Simulation summary

When Ir_2 on clean Si(100)-p(2×2) with buckled dimers (lowest form found, including any reaction with the surface) is calculated with GGA-PBEsol (remark: the same calculation in r2SCAN+rVV10 missed its lab check; may include a change of the surface itself; an atom lies within the surface; another search's cluster is lower in this method; it reacts with the surface, and a lower structure may well be missing), the E$_{b}$ = [n E$_{adatom}$/slab − E$_{cluster}$/slab − (n − 1) E$_{slab}$]/n is 0.15 eV and the energy per atom above the bulk-metal reference is 0.18 eV.

We ran HSE06 on r2SCAN geometries on an O atom (bonded to 4 In; 3.23 Å from the defect) at an O vacancy (charge 0; the missing O was bonded to 4 In; nearest metals In at 1.9 Å, In at 2.2 Å, In at 2.3 Å, In at 2.7 Å and In at 3.9 Å) in amorphous In-Ga-Zn-O (In:Ga:Zn = 4:1:1) (remark: such values missed their lab check; a learned potential made the glass) and found that its ¹⁷O quadrupolar coupling constant C_Q is 1.76 MHz.